Calculated properties

DFT-HSE06 predicts that LaCoAl6 [P4/mmm] (remark: without LO-TO splitting) has a highest phonon wavenumber at q = 0 (without LO–TO splitting) of 422 cm⁻¹.
PET-OMat-S (machine-learned potential) gives Ca4Ir2TiPtN4 [Fmmm] (remark: without LO-TO splitting) a highest phonon wavenumber at q = 0 (without LO–TO splitting) of 939 cm⁻¹.
DFT-PBEsol gives KGaPbS4 [I-4] (remark: without LO-TO splitting) a highest phonon wavenumber at q = 0 (without LO–TO splitting) of 359 cm⁻¹.
DFT-PBEsol predicts that Hf3Ga2 [P4/mbm] (remark: without LO-TO splitting) has a highest phonon wavenumber at q = 0 (without LO–TO splitting) of 254 cm⁻¹.
PET-OMAD-S (machine-learned potential) gives Cu2CdSiS4 [I-42m] (remark: without LO-TO splitting) a highest phonon wavenumber at q = 0 (without LO–TO splitting) of 504 cm⁻¹.
PET-OMat-S (machine-learned potential) gives Li2SiSO6 [R3] (remark: without LO-TO splitting) a highest phonon wavenumber at q = 0 (without LO–TO splitting) of 864 cm⁻¹.
DFT-PBEsol predicts that Co3PtGe4 [C2/m] (remark: without LO-TO splitting) has a highest phonon wavenumber at q = 0 (without LO–TO splitting) of 319 cm⁻¹.
DFT-HSE06 gives Ag2NiAl4 [R-3m] (remark: without LO-TO splitting) a highest phonon wavenumber at q = 0 (without LO–TO splitting) of 292 cm⁻¹.
PET-OMAD-S (machine-learned potential) predicts that Ti3Si5C8 [P3m1] (remark: without LO-TO splitting) has a highest phonon wavenumber at q = 0 (without LO–TO splitting) of 838 cm⁻¹.
PET-OMat-S (machine-learned potential) gives Mn5Al2C3 [R-3m] (remark: without LO-TO splitting) a highest phonon wavenumber at q = 0 (without LO–TO splitting) of 657 cm⁻¹.
rev-vdW-DF2 predicts that ZrSn2S6 [P-31m] (remark: without LO-TO splitting) has a highest phonon wavenumber at q = 0 (without LO–TO splitting) of 318 cm⁻¹.
DFT-PBEsol gives CaSnTeO6 [P312] (remark: without LO-TO splitting) a highest phonon wavenumber at q = 0 (without LO–TO splitting) of 666 cm⁻¹.
MACE-MPA-0 (machine-learned potential) predicts that LaBiO4 [C2/c] (remark: without LO-TO splitting) has a highest phonon wavenumber at q = 0 (without LO–TO splitting) of 567 cm⁻¹.
SevenNet-l3i5 (machine-learned potential) predicts that CaPbSn2O6 [P4/mmm] (remark: without LO-TO splitting) has a highest phonon wavenumber at q = 0 (without LO–TO splitting) of 746 cm⁻¹.
MACE-MPA-0 (machine-learned potential) gives NaAs3O4Br2 [Amm2] (remark: without LO-TO splitting) a highest phonon wavenumber at q = 0 (without LO–TO splitting) of 595 cm⁻¹.
MACE-MPA-0 (machine-learned potential) gives Fe2PtNi9 [P4/mmm] (remark: without LO-TO splitting) a highest phonon wavenumber at q = 0 (without LO–TO splitting) of 257 cm⁻¹.
r²SCAN+D3(BJ) predicts that C4H10F4GeS2 [P21/c] (at 4.5 GPa) (remark: without LO-TO splitting) has a highest phonon wavenumber at q = 0 (without LO–TO splitting) of 3221 cm⁻¹.
DFT-r2SCAN gives LiTiIrSn [F-43m] (remark: without LO-TO splitting) a highest phonon wavenumber at q = 0 (without LO–TO splitting) of 404 cm⁻¹.
DFT (LDA) predicts that LiPd2 [Fd-3m] (remark: without LO-TO splitting) has a highest phonon wavenumber at q = 0 (without LO–TO splitting) of 354 cm⁻¹.
DFT (LDA) predicts that ZnAl2HfN4 [I-42m] (remark: without LO-TO splitting) has a highest phonon wavenumber at q = 0 (without LO–TO splitting) of 762 cm⁻¹.
DFT-PBEsol predicts that SrRh2Se6 [P-31m] (remark: without LO-TO splitting) has a highest phonon wavenumber at q = 0 (without LO–TO splitting) of 212 cm⁻¹.
DFT-PBEsol gives CaSnCl6 [P312] (remark: without LO-TO splitting) a highest phonon wavenumber at q = 0 (without LO–TO splitting) of 301 cm⁻¹.
SevenNet-l3i5 (machine-learned potential) gives SrPtAu4 [P-6m2] (remark: without LO-TO splitting) a highest phonon wavenumber at q = 0 (without LO–TO splitting) of 153 cm⁻¹.
PET-OMat-S (machine-learned potential) predicts that V3PdCu [I4mm] (remark: without LO-TO splitting) has a highest phonon wavenumber at q = 0 (without LO–TO splitting) of 299 cm⁻¹.